HfF4 adsorbed on W(110), with half a layer of O in threefold hollows (2×1), coverage 0.88 per nm², intact by vdW-DF2 => shortest bond from adsorbate Hf to surface O 2.33 Å
an adlayer of atomic O on Mo/Si-terminated tetragonal MoSi2(110), 1.25 nm² cell by rev-vdW-DF2 (remark: not checked against measurements; lies above a mixture of thinner and denser layers in rev-vdW-DF2) => mean formation energy per adsorbate (8.0 per nm², against O2(g)) -3.23 eV
fcc-Rh(111)/B/fcc-Rh(111) with an interfacial B areal density of 7.1 nm⁻², bottom layer first, close-packed rows kept parallel, leads in twinned orientation by r²SCAN (remark: an idealized interface) => mean Bader charge of the interlayer's B atoms 0.29 e, shortest B-Rh distance 2.07 Å
the reaction Ir(cyclo[CCH2CH2CHCHCH2CH2CH])* → Ir* + cyclo[CCH2CH2CHCHCH2CH2CH]* on Si-terminated IrSi(011) (axes b < a < c) by optB88-vdW//rev-vdW-DF2 (remark: the same calculation in rev-vdW-DF2 missed its lab check; only an estimate, as no saddle converged) => activation barrier from the adsorbed reactant 1.59 eV
Ta_W with adjacent adsorbed H in monolayer 2H-WSe2 without substrate by r2SCAN+rVV10 with spin–orbit coupling (remark: the same atoms are lower as another defect; such values missed their lab check) => transition level above valence band (0/-1) 1.54 eV, transition level below conduction band (0/-1) -0.13 eV, transition level relative to the vacuum level (0/-1) -3.55 eV, transition level above valence band (-1/-2) 2.04 eV, transition level below conduction band (-1/-2) -0.63 eV, transition level relative to the vacuum level (-1/-2) -3.05 eV
gaseous RuFCl, name: chlorofluororuthenium by ωB97M-V//ωB97X-D3(BJ) => Ru 4d share of the orbital emptied by vertical ionization 100 %, root-mean-square radius of the orbital emptied by vertical ionization 1.0 Å
the reaction Si3H8* → SiH3SiH2* + SiH3* on Si-terminated CoSi2(111) precovered with 16.1 Si per nm², 1.12 nm² cell by harmonic transition-state theory on optB88-vdW//rev-vdW-DF2 (remark: the same calculation in rev-vdW-DF2 missed its lab check on clean surfaces' barriers) => log10 of the forward rate constant in s⁻¹ (200 °C) 1.5, log10 of the forward rate constant in s⁻¹ (300 °C) 3.3, log10 of the forward rate constant in s⁻¹ (400 °C) 4.6, log10 of the backward rate constant in s⁻¹ (300 °C, per site at unit coverages) -6.7, log10 of the reaction probability per collision from the gas (300 °C) -8.3
HfO2 in the tetragonal P42/nmc phase with 3.12% scandium and 3.12% tantalum substitution on the cation sublattice, σ = 0, single SQS configuration, Hf30ScTaO64 by HSE06 (remark: not checked against measurements; the tetragonal cell is distorted, and is tetragonal only on average) => theoretical band gap (counting any defect levels) 5.62 eV
Pt(111)/wz-Al0.67Sc0.33N(0001)/Pt(111) heterostructure under short-circuit conditions, 8 cation planes thick, ordered alloy with zigzag chains of the rarer cation, fcc Pt strained to fit the film, abrupt single-domain model, with 2/3 N added for each outermost cation at its top interface, polarized away from the top interface by PBEsol on r2SCAN+rVV10 geometries (remark: not checked against measurements; an electrode reconstructed) => shift of the top interface's electron barrier from the stoichiometric interface's 0.42 eV
Σ3 (110) twist grain boundary in fcc Cu by r²SCAN (remark: a lower structure may exist) => shortest Cu-Cu distance 2.36 Å
a-InGaZnO (In:Ga:Zn = 4:2:3), In atom (with a share of the trapped electrons; neighbours O at 2.13, 2.18, 2.19 and 2.32 Å; nearest metal In at 2.72 Å; 3.2 Å from the defect) at interstitial H (charge -1; as a hydroxyl; nearest metals Zn at 2.4 Å, Ga at 2.5 Å, Zn at 3.0 Å, In at 3.2 Å and Ga at 3.3 Å) by r²SCAN (remark: such values missed their lab check, which had only other elements; a learned potential made the glass; it may ionize in a larger cell; metals trap two of the electrons, and in HSE06 such forms are almost never as stable as charge +1; includes a lasting rearrangement of the glass) => quadrupole coupling C_Q of ¹¹⁵In 351 MHz, field-gradient asymmetry η 0.81
one Ir atom on free-standing monolayer h-BN with a Stone-Wales defect, where it lands from above by r2SCAN+rVV10 (remark: this method missed its lab check; the atom heals the defect) => height above the sheet's mid-plane 2.14 Å
the gas-phase dissociation InCpCl2⁺ (rearranged) → InCl2⁺ + Cp by ωB97M-V//ωB97X-D3(BJ) (remark: not checked against measurements) => dissociation energy at 0 K 1.87 eV
PdBi [Cmc21], DFT-r2SCAN optimised structure, b_0 < a_0 < c_0 by LAK + Boltzmann transport with a constant mean free path (remark: the same calculation in r2SCAN missed its lab check) => ordinary weak-field Hall coefficient at 295 K (negative if electron-like) (field along a) 0.236 ×10⁻¹⁰ m³/C, ordinary weak-field Hall coefficient at 295 K (negative if electron-like) (field along b) 2.29 ×10⁻¹⁰ m³/C, ordinary weak-field Hall coefficient at 295 K (negative if electron-like) (field along c) 0.961 ×10⁻¹⁰ m³/C, ordinary weak-field Hall coefficient at 295 K (negative if electron-like) (averaged over directions) 1.16 ×10⁻¹⁰ m³/C
α-cristobalite SiO2(101) slab terminated by 2.4 Me3SiO and 2.4 OH groups per nm² of surface, Si atom (in F3Si; bonded to 3 F, and to C of the surface) of reacted SiF4 (split into CH3F3Si (with CH3 from the slab, with no bond to the surface) and F (on Si)), surface coverage 0.61 nm⁻² by r2SCAN+rVV10 (remark: one of several forms of this termination; other products may be lower) => shortest bond length Si-F 1.58 Å, longest bond length Si-F 1.59 Å, bond length Si-C (to the surface) 1.82 Å, height above the adsorbate-free surface's top heavy atom 0.4 Å
Ti(CH3) adsorbed on the (110) facet of Al3Ti with Al as the terminating layer by optB88-vdW//rev-vdW-DF2 (remark: the same calculation in rev-vdW-DF2 missed its lab check) => formation energy (against Ti(s), CH4(g) and H2(g)) 0.70 eV
gas-phase reaction Ir(acac)(cod) → Ir(acac) + cod, acac: acetylacetonato, cod: 1,5-cyclooctadiene by a collision-limit estimate on ωB97M-V//PBE0-D3(BJ) (remark: not checked against measurements) => log10 of an upper bound on the high-pressure rate constant in s⁻¹ (200 °C) -31.8, log10 of an upper bound on the high-pressure rate constant in s⁻¹ (300 °C) -22.7, log10 of an upper bound on the high-pressure rate constant in s⁻¹ (400 °C) -16.2
diamond cubic Si [Fd-3m], Ga on Si's site next to a vacancy of Si, in the lowest form on its migration path by r²SCAN (remark: this method missed its lab check) => relaxation volume (charge -1, Fermi level at the valence band top) -7.9 Å³, relaxation volume (charge -1, Fermi level at the conduction band bottom) -5.1 Å³
transformation of HF plus Si(OH)2(OSiH3)(CH2NH2) into SiF(OH)2(CH2NH2) plus SiH3(OH) under aqueous conditions, pure water as a continuum only, non-dissociated solutes at 1 mol/L by LC-ωPBE-D3(BJ)/SMD//B3LYP-D4 (remark: checked against only a few measurements; the continuum hydrates HF too weakly) => Gibbs energy of reaction at 25 °C -37.4 kJ/mol
amorphous In-Ga oxide (In:Ga = 3:1), O atom (bonded to 3 In at 2.07 to 2.18 Å), defect-free, quenched sample 2 by LAK on r2SCAN geometries (remark: such values missed their lab check; a learned potential made the glass) => quadrupole coupling C_Q of ¹⁷O 2.58 MHz
La-substituted wurtzite ZnO (cation-site fraction 8.33%) with compensating cation vacancies (cation-site fraction 4.17%), σ = 0, single SQS configuration, Zn42La4O48 by LDA (remark: not checked against measurements) => lattice constant a 3.204 Å, lattice constant c 5.242 Å
SrF2(111), reaction Sr* + 2 F* + Hacac(g) → Sr vacancy + SrF(acac)(g) + HF(g) at a top Sr atom (originally bonded to 7 F), surface area of 1.29 nm² per cell by r2SCAN+rVV10 (remark: this method missed its lab check on which materials etch) => overall reaction energy per atom removed 6.29 eV
free-standing HfO2 slab (parent phase: polar orthorhombic Pca21, orientation: (011), cation layers: 8), polar axis ∥ c, 1×2 cell (74 Å²), F⁻ added on the (+) face and O→F substitution on the (−) face, 3 each per cell by r2SCAN+rVV10 (remark: not checked against measurements; it may have no barrier to the lower form; only metastable) => mean bond length of F bound to 1 cation (at the polarization's positive face) 1.91 Å, mean Bader charge of F bound to 1 cation (at the polarization's positive face) -0.70 e, mean bond length of F bound to 2 cations (at the polarization's positive face) 2.17 Å, mean Bader charge of F bound to 2 cations (at the polarization's positive face) -0.77 e, mean bond length of O bound to 2 cations (at the polarization's positive face) 2.00 Å, mean Bader charge of O bound to 2 cations (at the polarization's positive face) -1.27 e
Ca3Pd2 [R-3], cell and coordinates from the r²SCAN meta-GGA by LAK => mean Fermi velocity 4.78 ×10⁵ m/s